Calculated properties

Within LAK on r2SCAN geometries, an In atom (neighbours O at 2.06, 2.10, 2.18, 2.21 and 2.24 Å; nearest metal Ga at 3.13 Å; 5.1 Å from the defect) at an O vacancy holding two H (charge +1; as one H on metal and a hydroxyl; the missing O was bonded to 1 In and 2 Ga; nearest metals Ga at 2.0 Å, Ga at 2.2 Å, In at 2.3 Å, Zn at 2.9 Å and Zn at 3.0 Å) in non-crystalline InGaZnO₄ (remark: a learned potential made the glass; it may ionize in a larger cell; this form is never the stable one in HSE06) is found to have an integrated s spin density within the atom's PAW sphere of 0.009 electrons, a np↑ − np↓ within the atomic PAW sphere of 0.003 electrons and a d-orbital spin population in the atom's PAW sphere of 0.000 electrons.